DFT results

[DFT-r2SCAN] La2Ni6AlSi (C2/m): enthalpy of formation = -0.43 eV/atom
[r2SCAN+rVV10] RbGaGeSe3 (Cmcm, No. 63): enthalpy of formation = -0.77 eV/atom
[r2SCAN+rVV10] La7GeP5 (Cmcm): enthalpy of formation = -1.59 eV/atom
[DFT-r2SCAN] CsMnRu2O8 (P-1, No. 2): enthalpy of formation = -1.28 eV/atom
[DFT-r2SCAN] TiV2Mn (Immm, No. 71): enthalpy of formation = -0.06 eV/atom
[DFT-r2SCAN] Ta4Cr3Fe (Pmmm, No. 47): enthalpy of formation = 0.04 eV/atom
[DFT-r2SCAN] Cs2Rb6KF (P1, No. 1): enthalpy of formation = -0.53 eV/atom
[DFT-r2SCAN] AgCrUS4 (Imma, No. 74): enthalpy of formation = -1.18 eV/atom
[DFT-r2SCAN] MgVNi14 (P4/mmm, No. 123): enthalpy of formation = -0.05 eV/atom
[DFT-r2SCAN] Sc2HfZn2 (Cmcm, No. 63): enthalpy of formation = -0.24 eV/atom
[DFT-r2SCAN] LaHfFe10 (Pmmm, No. 47): enthalpy of formation = 0.07 eV/atom
[DFT-r2SCAN] Ba2AgAtO6 (R-3, No. 148): enthalpy of formation = -1.54 eV/atom
[DFT-r2SCAN] YNb6Sn6 (Immm, No. 71): enthalpy of formation = -0.35 eV/atom
[r2SCAN+rVV10] Cs6Au2OCl2 (C2/m, No. 12): enthalpy of formation = -1.22 eV/atom
[r2SCAN+rVV10] NaLiGeBr4 (Imma, No. 74): enthalpy of formation = -1.22 eV/atom
[DFT-r2SCAN] Y2ZnIn3 (Pmm2, No. 25): enthalpy of formation = -0.55 eV/atom
[DFT-r2SCAN] Nb8Co2PdSb4 (I-42m): enthalpy of formation = -0.31 eV/atom
[r2SCAN+rVV10] Rb4Np3ZrS8 (R-3m, No. 166): enthalpy of formation = -1.86 eV/atom
[r2SCAN+rVV10] Rb3H2I3 (P-1): enthalpy of formation = -1.24 eV/atom
[r2SCAN+rVV10] BiI3 (P-31m, No. 162): enthalpy of formation = -0.51 eV/atom; vs observed: BiI3 (AsI3 type, R-3): formation enthalpy = -36 kcal/mol (298 K)
[DFT-r2SCAN] CrRh6Ir2 (C2/m): enthalpy of formation = -0.07 eV/atom
[DFT-r2SCAN] Tb2Pt7In16 (Cmmm, No. 65): enthalpy of formation = -0.66 eV/atom
[DFT-r2SCAN] Zr4RhZn (I422, No. 97): enthalpy of formation = -0.39 eV/atom
[DFT-r2SCAN] Ba2PdAu3Zn4 (P-4m2, No. 115): enthalpy of formation = -0.55 eV/atom
[DFT-r2SCAN] CaCd5O6 (C2/m): enthalpy of formation = -1.59 eV/atom
[DFT-r2SCAN] La4Ce3AcN8 (R-3m): enthalpy of formation = -1.54 eV/atom
[DFT-r2SCAN] BaPd2SnSb (P4/nmm, No. 129): enthalpy of formation = -0.83 eV/atom
[r2SCAN+rVV10] Ca3BiP (R-3c, No. 167): enthalpy of formation = -1.19 eV/atom
[r2SCAN+rVV10] RbK2BiI6 (R3, No. 146): enthalpy of formation = -1.19 eV/atom
[r2SCAN+U] CuNi2AsO6 (P1, No. 1): enthalpy of formation = -1.14 eV/atom
[DFT-r2SCAN] CaGeIrO5 (C2/c, No. 15): enthalpy of formation = -1.89 eV/atom
[DFT-r2SCAN] ZnIn2GaSn2 (Ibam): enthalpy of formation = 0.12 eV/atom